DFT results

[r²SCAN] Rh at the fcc Cu Σ5 (310)[001] symmetric tilt GB, on the Cu site under the strongest compression, 1 solute/0.81 nm² (remark: this method missed its lab check): segregation energy from a substitutional site in bulk Cu (negative if bound) = 0.31 eV